Compound & Symmetry & Case & Functional & Remark & Result & experiment \\
\hline
monoclinic SnPb4S4Se & No. 12 & - & HSEsol & - & calculated largest gap near EF 0.481 eV; calculated ε(lowest unoccupied) − ε(highest occupied) 0.481 eV & - \\
Cs5AuO2Se & P4/mmm & - & hybrid DFT (HSE06) & - & calculated largest gap near EF 2.233 eV; calculated ε(lowest unoccupied) − ε(highest occupied) 2.233 eV & - \\
Al6P3AsSb2 & P3m1 & - & B1WC & - & calculated largest gap near EF 0.976 eV; calculated ε(lowest unoccupied) − ε(highest occupied) 0.976 eV & - \\
pyrochlore calcium pyrotantalate & - & Cu at the Ta position, 1 out of 8 & hybrid DFT (HSE06) & doubtful: the moment doesn't fit the electron count, so bands are partly filled on this k-mesh & calculated largest gap near EF 3.327 eV; calculated ε(lowest unoccupied) − ε(highest occupied) 0.000 eV; total spin magnetic moment of the cell 1 μ_B; highest spin moment of any atom 0.246 μ_B & - \\
monoclinic AlGa2Sb3 & No. 9 & P at the Sb position (site 1 of 3), with 16.7% phosphorus & hybrid DFT (HSE06) & - & calculated largest gap near EF 1.020 eV; calculated ε(lowest unoccupied) − ε(highest occupied) 1.020 eV & - \\
Bi2MoO6 & P42/mnm & - & r2SCAN+SOC & - & calculated largest gap near EF 0.958 eV; calculated ε(lowest unoccupied) − ε(highest occupied) 0.958 eV & Bi2MoO6 (Pca21): band gap 2.7 eV (approximate value) \\
rhombohedral Sb2Se2Te & No. 166 & As at the Se position, 1 out of 14 & r2SCAN+D3(BJ) & - & calculated largest gap near EF 0.433 eV; calculated ε(lowest unoccupied) − ε(highest occupied) 0.000 eV & - \\
Ca3AsClBr2 & P4/mmm & - & SCAN+rVV10 & - & calculated largest gap near EF 2.002 eV; calculated ε(lowest unoccupied) − ε(highest occupied) 2.002 eV & - \\